First-principles data

HSE run on cubic diamond (carbon), B–Si complex (BC–SiC), charge-state-specific ground-state geometry (remark: the pair may not be bound) finished: defect level E(0/-1) − Ev, hydrostatic strain with ΔV/V₀ = -1.5% = 1.540 eV, defect level E(0/-1) − Ev, hydrostatic strain with ΔV/V₀ = +1.5% = 1.505 eV, charge transition level ε(0/-1) relative to the VBM at -2% biaxial strain in the (001) plane, most favorable defect orientation = 1.447 eV, charge transition level ε(0/-1) relative to the VBM at +2% biaxial strain in the (001) plane, most favorable defect orientation = 1.252 eV, defect level E(0/-1) − Ev in the most stable orientation, uniaxially stressed along [110] to -1% strain = 1.523 eV, defect level E(0/-1) − Ev in the most stable orientation, uniaxially stressed along [110] to +1% strain = 1.484 eV
PBE0-D3(BJ)//ωB97X-D3(BJ) run on gas-phase dissociative ionization e⁻ + SiH2(OEt) → SiH2 + OEt⁺ (rearranged) + 2 e⁻ (remark: not checked against measurements) finished: reaction threshold energy from thermochemistry at 0 K = 10.11 eV
r2SCAN-D4//ωB97X-D3(BJ) run on gaseous SiCl4, name: silicon tetrachloride finished: adiabatic ionization energy = 11.12 eV
optB88-vdW on rev-vdW-DF2 geometries run on uncoated Cu2O(111) substrate, ordered monolayer of the alcohol C4H10O (R-OH → RO* + H*, R = butyl, H* on a surface anion) (remark: not checked against measurements; a non-stoichiometric surface may be more stable; a small difference, which magnifies errors; at one density or more, not every molecule is bonded to the surface; at one density or more, protons moved, so the layer isn't quite the equation's product; at one density or more, includes a rearrangement of the surface) finished: energy change per molecule added on taking the packing density from 3.23 to 4.84 per nm² (negative if energy is released) = -1.1 eV
r2SCAN with HSE06 band edges run on cubic perovskite strontium titanium trioxide, P substituting for Ti (PTi), atoms exchanged with reservoirs of the pure elements (remark: not checked against measurements) finished: formation energy with the Fermi level at midgap = 3.75 eV, stable charge state q at midgap EF = 1 e
LAK on r2SCAN geometries run on amorphous In-Ga-Zn oxide (In:Ga:Zn = 3:1:2), O atom (bonded to 2 In, 1 Ga and 1 Zn; 3.11 Å from the defect) at an O vacancy (charge 0; the missing O was bonded to 3 In; nearest metals In at 1.8 Å, In at 1.8 Å, In at 2.1 Å, Ga at 3.6 Å and Zn at 3.7 Å) (remark: such values missed their lab check; a learned potential made the glass) finished: nuclear quadrupole coupling constant C_Q of ¹⁷O = 3.72 MHz
r2SCAN+rVV10 run on fluorinated monoclinic HfO2(-111), with 18.3 F per nm², surface F atom (bonded to Hf, and to In of the adsorbate; 0.1 Å above the adsorbate-free surface's top heavy atom; one of 2 alike) beside reacted InMe3 (split into C2H6In (on F) and CH3 (on Hf)), coverage 0.76 per nm² (remark: the surface is metastable, as it has a lower form; other products may be lower) finished: fluorine–hafnium bond length = 2.01 Å, F–In bond length to the adsorbate = 2.27 Å
r²SCAN run on Sc solute atom at the Σ3 (111) symmetric tilt grain boundary about [1-10] in fcc Cu, substituting for Cu in the grain-boundary plane, one solute per 0.66 nm² of GB area (remark: this method missed its lab check) finished: segregation energy ΔE_seg from a bulk Cu substitutional site (negative if bound) = 0.06 eV
HSE run on InGaZnO4 (P2/m), Ga on Zn's site next to a vacancy of In, Ga and Zn ordered in rows, charge -1, spin 1/2, on the In site with 6 O at a mean 2.19 Å, about Cs symmetry, nucleus: Zn with 5 O at 1.96 to 2.22 Å, 2.02 Å from the atom with the most spin (remark: the isotropic part lacks core polarization) finished: isotropic hyperfine coupling constant of ⁶⁷Zn = -17.2 MHz, Zn-67 anisotropic HFCC A_dip (A∥ = A_iso + 2A_dip) = 1.90 MHz
r2SCAN+rVV10 run on amorphous Si28B24N54C8H10 cell representing SiBCN with 8 at.% H, one H2O molecule, migration saddle point at a single cell's bottleneck, within a ring of 4 Si, 5 B and 9 N, nearest atom of the unperturbed glass 1.78 Å from the center, O–H the shortest contact at 1.86 Å (remark: the glass is a bond-switching model; for the intact gas, which may also react with the glass; a lower path may be missing) finished: harmonic wavenumber ν̃ of the highest-frequency guest mode in a rigid glass matrix = 3730 cm^-1, 2nd highest harmonic normal-mode frequency of the gas species with the glass network fixed = 3640 cm^-1, 3rd highest harmonic normal-mode frequency of the gas species with the glass network fixed = 1600 cm^-1, 4th highest harmonic frequency of the guest (host atoms fixed) = 610 cm^-1, 5th highest harmonic frequency of the guest (host atoms fixed) = 470 cm^-1, 6th highest harmonic frequency of the guest (host atoms fixed) = 320 cm^-1
r2SCAN-D4/SMD//B3LYP-D4 with 12 explicit outer waters run on reaction [Ba(H2O)9]²⁺ + F⁻ ⇌ [BaF(H2O)7]⁺ + 2 H2O in aqueous solution (remark: the same calculation in ωB97M-V/SMD missed its lab check; the method's mean absolute error on like measurements is 1.9 log units) finished: log10 of the stability constant at 25 °C = 0.4
optB88-vdW//r2SCAN+rVV10 run on methylated amorphous SiO2 with 2.8 Si-CH3/nm² and 1.4 OH/nm² (model of SiOCH), 2,2,6,6-tetramethyl-3,5-heptanedione (enol) adsorbed, A = 1.45 nm² per cell (remark: not checked against measurements; one patch of a glass that a learned potential made; the slab may have a lower form) finished: adsorption energy for molecular (undissociated) adsorption, negative if favorable = -1.36 eV
r2SCAN with HSE06 band edges run on 3C-SiC (F-43m), Cu on C's site (remark: a further charge may be stable; this method missed its lab check) finished: highest stable charge state = 3 e
r²SCAN run on a C dangling bond (backed by three Si) near the interface of Al2O3 on 4H-SiC(0001), 1.0 Å into the 4H-SiC from interface 2, the C face, (000-1), of 4H-SiC against Al2O3, total charge +1, reaction: C-H → bare C + H in a nearby bond (remark: one path at one site in one model; the products have a lower arrangement; only H's modes are counted; the same calculation in HSE06 missed its lab check) finished: vibrational zero-point term in the forward activation barrier for ¹H = -0.151 eV, ZPE(TS) − ZPE(initial state), D isotope = -0.107 eV, ΔZPE‡_rev (H) = -0.141 eV, ZPVE correction to the reverse reaction barrier with D = -0.100 eV, ZPE correction to ΔE_rxn with ordinary hydrogen (protium) = -0.010 eV, ΔZPE of reaction for D = -0.007 eV
rev-vdW-DF2 run on SiI2CH2CHCH2 on Ni/Si-terminated NiSi(111) finished: adsorbate net charge from Bader charge analysis = -1.09 e, adsorbate-induced work function change, one adsorbate per 1.16 nm² = -0.47 eV, highest unscaled harmonic adsorbate frequency ω_max = 2982 cm^-1
HISS run on β-trisilicon tetranitride, nitrogen–silicon divacancy (VN–VSi), N site surrounded by 3 Si atoms averaging 1.73 Å away, m_tot(q = 0) = 1 μB, m_tot(q = -1) = 0 μB, q = -1 not in its ground-state configuration (remark: from an extrapolated curve; such barriers missed their lab check, and real ones can be far lower) finished: classical barrier for hole capture at charge state -1 (configuration-coordinate diagram) = 0.50 eV
LDA on r2SCAN geometries run on cubic boron nitride (#216), 1/2[1-10](111) slip, slip between the closely spaced atomic planes (glide set) (remark: not checked against measurements) finished: γ_usf with in-plane atomic positions held fixed and relaxation along the plane normal = 12253 mJ/m²
ωB97M-V/SMD//B3LYP-D4 run on aqueous cleavage of the Si-O bond of Si(OH)2-O in the ring Si(OH)2O(Si(OH)2O)3 (a cluster model of SiO2) by acid hydrolysis with H3O⁺, explicit solvation by 3 further H2O, 1 mol dm⁻³ etchant, by an associative mechanism (remark: this method missed its lab check; probably too high, as the hydronium must stay beside the bond) finished: electronic energy change from the isolated reactants to the product complex = -34.3 kJ/mol
harmonic transition-state theory on RPBE//rev-vdW-DF2 run on elementary step NH3* + Cl* → NH2* + HCl* on Hf/N-terminated HfN(100) (remark: the program warned about an electronic state; freeing the products takes more than this barrier; a lower minimum lies just before the saddle; a reactant or product has no intact minimum) finished: log10 of the forward rate coefficient in s⁻¹ per surface site at 200 °C, for unit coverages of the reactants = -9.2, log10 of the forward rate coefficient in s⁻¹ per surface site at 300 °C, for unit coverages of the reactants = -5.5, log10 of the forward rate coefficient in s⁻¹ per surface site at 400 °C, for unit coverages of the reactants = -2.8
a collision-limit estimate on r2SCAN-D4//PBE0-D3(BJ) run on gas-phase reaction [Mo(OH)5]2 → 2 Mo(OH)5 (remark: not checked against measurements; a ground state's spin is unsure) finished: log10 of the upper-bound first-order rate constant (s⁻¹) in the high-pressure limit at 200 °C = 12.1
scalar-relativistic PBE0 run on palladium–tellurium neutral-atom pair in isolation, vs. Ecm, classical scattering on the repulsive part of V(r), lowest state found (remark: not checked against measurements) finished: cross section for momentum transfer at an energy of 100 eV = 5.33 Å², cross section for momentum transfer at an energy of 300 eV = 3.52 Å², cross section for momentum transfer at an energy of 1000 eV = 1.98 Å², cross section for momentum transfer at an energy of 3000 eV = 1.08 Å²
scalar-relativistic Hartree-Fock run on chlorine–selenium neutral-atom pair in isolation, vs. Ecm, classical scattering on the repulsive part of V(r), lowest state found (remark: not checked against measurements) finished: cross section for momentum transfer at an energy of 100 eV = 3.85 Å², cross section for momentum transfer at an energy of 300 eV = 2.24 Å², cross section for momentum transfer at an energy of 1000 eV = 1.09 Å², cross section for momentum transfer at an energy of 3000 eV = 0.521 Å²
rev-vdW-DF2 run on Ti(N(CH3)2)2 adsorbed on Si/Ti-terminated Ti5Si3(0001) (remark: the program warned about an electronic state) finished: adsorbate net charge from Bader charge analysis = -0.03 e, adsorbate-induced work function change, one adsorbate per 1.44 nm² = -0.89 eV, highest unscaled harmonic adsorbate frequency ω_max = 3005 cm^-1
optB88-vdW//rev-vdW-DF2 run on reaction Ni(iPr-dad)2(g) + 2 SiH4(g) → NiSi2(s) + 4 CH3C(CH2)NH2(g) + 2 C2H4(g) + 2 H2(g), iPr-dad: 1,4-diisopropyl-1,4-diazabutadiene (remark: this method missed its lab check, putting depositions too far uphill) finished: ΔE_rxn (electronic) = 0.98 eV, thermodynamic driving force as ΔG of reaction at 200 °C, each gas at 1 bar = -3.13 eV, thermodynamic driving force as ΔG of reaction at 300 °C, each gas at 1 bar = -3.98 eV, thermodynamic driving force as ΔG of reaction at 400 °C, each gas at 1 bar = -4.83 eV
LAK on r2SCAN geometries run on GaAs (space group F-43m) doped with 3.4×10²⁰ cm⁻³ Si occupying 1.56% of the As sublattice, periodic dopants in the neutral charge state, lattice vectors of the r2SCAN-relaxed undoped host, spin-orbit effects omitted (remark: not checked against measurements) finished: Ec(L) − E_CBM in the undoped host = 0.271 eV, doping-induced change in the conduction valley offset EL − Ec = -0.012 eV
PBE0-D3(BJ)/SMD//B3LYP-D4 with no outer waters run on the aqueous equilibrium [TaO(OH)3(H2O)2] + C4H6O4 ⇌ [TaO(C4H5O4)(OH)2(H2O)2] + H2O, ligand, in any protonation state: succinate (remark: not checked against measurements, and ωB97M-V/SMD's mean absolute error on binding constants is 8.1 log units) finished: log K at 25 °C = 4.5
rev-vdW-DF2 run on reaction Rh(cyclo[CH2CH2CHCHCH2CHCHCH])(Cp)* → Rh(Cp)* + cyclo[CH2CH2CHCHCH2CHCHCH]* on Rh(111) (remark: close to its periodic image, so may depend on the cell's size; DFT didn't follow the whole path; the saddle is mainly another motion than the bond's breaking) finished: stretched Rh-C bond length in the TS geometry (bond breaking) = 3.06 Å, transition-state imaginary-mode wavenumber with immobile slab atoms, sign dropped = 48 cm^-1, transition-state net Bader charge of the adsorbate = -0.35 e, zero-point energy contribution to the forward activation barrier = -0.03 eV
r²SCAN run on amorphous InGaZnO_x (In/Ga/Zn molar ratio 2/2/1), O atom (neighbours Ga at 1.82 Å (which has 4 O), Ga at 1.86 Å (4 O), In at 2.16 Å (4 O); 2.82 Å from the defect) at interstitial H (charge -1; as H on metal; nearest metals In at 1.7 Å, Ga at 2.5 Å, Ga at 2.6 Å, Zn at 3.2 Å and Ga at 3.3 Å) (remark: such values missed their lab check; a learned potential made the glass; usually not the lowest form at this charge; includes a lasting rearrangement of the glass) finished: nuclear quadrupole coupling constant C_Q of ¹⁷O = 5.68 MHz, asymmetry parameter η of the electric field gradient tensor = 0.44
DD-PBE0 on HSE06 geometries run on wurtzite gallium mononitride, Fe–vacancy complex (FeGa–VGa), charge -2, spin 3, about C1 symmetry, nucleus: Fe with 4 N at 1.84 to 2.00 Å, part of the defect and with the most spin (remark: transition-metal guests' couplings missed their lab check; the orbital term is left out, and may be large) finished: isotropic ⁵⁷Fe hyperfine coupling constant A_iso = -10.7 MHz, anisotropic ⁵⁷Fe hyperfine coupling constant b (A∥ = a + 2b) = -0.40 MHz
HSE06 + transition-state theory with a kT/h prefactor run on O vacancy near the amorphous Al2O3/amorphous InGaZn4O7 interface, 0.2 Å into the amorphous Al2O3 from interface 1, total charge 0, reaction: the O vacancy + H2 → 2 H on its cations (remark: one path at one site in one model; not checked against measurements) finished: log10 of the ZPE-corrected forward rate constant in s⁻¹ at 125 °C = 5.8, log10 of the ZPE-corrected forward rate constant in s⁻¹ at 400 °C = 8.9, base-10 logarithm of the reverse rate constant (s⁻¹) including zero-point energy at 125 °C = -5.2, base-10 logarithm of the reverse rate constant (s⁻¹) including zero-point energy at 400 °C = 2.4
RPBE//r2SCAN+rVV10 run on Si(111) with a full top-site Cl termination (one Cl per top Si atom) after adsorbing 6.9 Cl per nm², reaction Cl(g) → Cl(surface), surface area of 1.15 nm² per cell (remark: r2SCAN+rVV10 missed its lab check on metals; a rebuilt layer, which a real surface needn't reach) finished: average reaction energy from zero to this coverage = -2.19 eV
r2SCAN + a Boltzmann size-effect model run on orthorhombic zirconium disilicide (#63), (110)-oriented single crystal, current in the (110) plane at 90° to [001], completely diffuse boundary scattering at the surfaces (remark: not checked against measurements; its bulk resistivity comes from a calculation that missed its lab check) finished: electrical resistivity as a 5 nm thin film at 295 K = 71.2 μΩ·cm, electrical resistivity as a 10 nm thin film at 295 K = 52.9 μΩ·cm, electrical resistivity as a 20 nm thin film at 295 K = 42.7 μΩ·cm